Computed values

CsCl-type RuSi (space group Pm-3m, #221), r2SCAN structure
functional: r2SCAN + spin-orbit coupling + Boltzmann transport with a constant mean free path
remark: not checked against measurements
transverse orbital magnetoresistance Δρ/ρ (averaged over three axes, with field times mean free path at 100 T nm): 2.9 %
transverse orbital magnetoresistance Δρ/ρ (averaged over three axes, with field times mean free path at 1000 T nm): 58 %
longitudinal orbital magnetoresistance Δρ/ρ (averaged over three axes, with field times mean free path at 100 T nm): 2.1 %
longitudinal orbital magnetoresistance Δρ/ρ (averaged over three axes, with field times mean free path at 1000 T nm): 28 %

B2 LuIr (space group Pm-3m, #221), r2SCAN structure
functional: LAK + Boltzmann transport with a constant mean free path
remark: not checked against measurements
transverse orbital magnetoresistance Δρ/ρ (averaged over three axes, with field times mean free path at 100 T nm): 5.7 %
transverse orbital magnetoresistance Δρ/ρ (averaged over three axes, with field times mean free path at 1000 T nm): 100 %
longitudinal orbital magnetoresistance Δρ/ρ (averaged over three axes, with field times mean free path at 100 T nm): 0.38 %
longitudinal orbital magnetoresistance Δρ/ρ (averaged over three axes, with field times mean free path at 1000 T nm): 2.2 %

TiNi2Cu (space group Pmmn), r2SCAN structure, axes a < c < b
functional: LAK + Boltzmann transport with a constant mean free path
remark: not checked against measurements
transverse orbital magnetoresistance Δρ/ρ (averaged over three axes, with field times mean free path at 100 T nm): 0.66 %
transverse orbital magnetoresistance Δρ/ρ (averaged over three axes, with field times mean free path at 1000 T nm): 26 %
longitudinal orbital magnetoresistance Δρ/ρ (averaged over three axes, with field times mean free path at 100 T nm): 0.27 %
longitudinal orbital magnetoresistance Δρ/ρ (averaged over three axes, with field times mean free path at 1000 T nm): 7.3 %

Zr3As2 (space group Pnma), r2SCAN structure, axes b < c < a
functional: r2SCAN + spin-orbit coupling + Boltzmann transport with a constant mean free path
remark: not checked against measurements
transverse orbital magnetoresistance Δρ/ρ (averaged over three axes, with field times mean free path at 100 T nm): 5.7 %
transverse orbital magnetoresistance Δρ/ρ (averaged over three axes, with field times mean free path at 1000 T nm): 110 %
longitudinal orbital magnetoresistance Δρ/ρ (averaged over three axes, with field times mean free path at 100 T nm): 2.1 %
longitudinal orbital magnetoresistance Δρ/ρ (averaged over three axes, with field times mean free path at 1000 T nm): 25 %